NiWO4 in Cmmm, spins alternating (010) planes by rev-vdW-DF2 → theoretical density 8.028 g/cm3, average distance from each atom to its closest neighbor 1.936 Å
CoNbPb in F$\bar{4}$3m, no. 216, +4.5% biaxial strain in the (110) plane by GGA-PBEsol → theoretical density 10.68 g/cm3, average distance from each atom to its closest neighbor 2.555 Å, smallest first-neighbour distance of niobium 2.524 Å, maximum first-shell Nb–neighbour separation r$_{max}$ 2.735 Å, strain perpendicular to the (110) plane -4.235 %
ordered In$_{0.5}$Ga$_{0.5}$Sb$_{0.5}$As$_{0.5}$ in P3m1, no. 156 by GGA-PBE → theoretical density 5.304 g/cm3, average distance from each atom to its closest neighbor 2.595 Å, a-axis length 4.373 Å, unit cell dimension c 7.206 Å, average nearest-neighbor distance at the 4-coordinate Sb site 2.733 Å
Ge3Ti5C5Sn3 in P3m1 by rev-vdW-DF2 → theoretical density 5.220 g/cm3, average distance from each atom to its closest neighbor 2.190 Å, a-axis length 3.359 Å, unit cell dimension c 28.44 Å, d$_{avg}$ (Ti site to first-shell neighbours) 2.191 Å
ordered Ge$_{0.5}$Si$_{0.5}$O$_{2}$ in Cmmm, no. 65 by GGA-PBE → theoretical density 5.142 g/cm3, average distance from each atom to its closest neighbor 1.823 Å, a-axis length 6.129 Å, lattice parameter b 6.203 Å, unit cell dimension c 2.798 Å, average nearest-neighbor distance at the 6-coordinate Ge site 1.900 Å
AgInPb$_{2}$ in P$\bar{6}$m2, no. 187 by r²SCAN → theoretical density 9.382 g/cm3, average distance from each atom to its closest neighbor 2.921 Å, a-axis length 4.764 Å, unit cell dimension c 11.47 Å, average nearest-neighbor distance at the 6-coordinate Pb site 3.105 Å
NaO$_{6}$Te$_{2}$ in Fd$\bar{3}$m, no. 227 by GGA-PBE → theoretical density 4.331 g/cm3, average distance from each atom to its closest neighbor 2.129 Å, a-axis length 10.47 Å, average nearest-neighbor distance at the 6-coordinate Na site 3.173 Å
ordered Sn$_{0.25}$Si$_{0.25}$Ge$_{0.5}$O$_{2}$ in C2/c, no. 15 by r²SCAN → theoretical density 6.060 g/cm3, average distance from each atom to its closest neighbor 1.841 Å, a-axis length 12.44 Å, lattice parameter b 5.845 Å, unit cell dimension c 8.859 Å, lattice angle β of the conventional cell 134.4 degrees